DFT results

ScAl3O6 (R3), neutral missing scandium atom (v_Sc), periodic cell with 40 atoms / GGA-PBEsol / average outward displacement of the defect's nearest neighbors: 0.118 Å / largest host-atom relaxation distance: 0.237 Å
MgSnGeO5 (Amm2) / GGA-PBE / ΔE_f: -1.83 eV/atom
ordered Sn0.5Ge0.25Si0.25 (R3m), (11-20)-oriented surface, H-terminated 6.4 Å slab / r²SCAN / electron affinity: 3.55 eV
BN (F-43m) / MACE-MPA-0 (machine-learned potential) / ΔE_f: -1.27 eV/atom [measured: formation enthalpy = -266.8 kJ/mol (cubic (c-BN), 298 K, fluorine combustion calorimetry)]
InGaSe2 (P-3m1), sheet, 2 layers / PET-OMat-S+D3(BJ) (machine-learned potential) / cleaving energy: 0.33 J m-2
MgHfN2 (I-42d), substitutional indium impurity at the hafnium site (In_Hf), substituted fraction x = 1/8 / GGA-PBE / lattice constant a: 4.843 Å / lattice parameter c: 9.765 Å / doped-site bond distance d_avg, averaged over the 4 nearest neighbours: 2.177 Å / relative change in volume per atom: 0.449 %
InSn (C2/m) / GGA-PBE / near-Fermi-level density of states (DOS, window half-width ≈ 0.2 eV): 0.468 states/eV per atom / avg. Fermi velocity v_F: 13.35 10⁵ m/s
zirconium(IV) carbide (P63/mmc), substitutional nitrogen impurity at the carbon site (N_C), substituted fraction x = 1/16 / LDA (remark: doubtful: it includes the strain energy of another functional's geometry) / substitution energy: -3.47 eV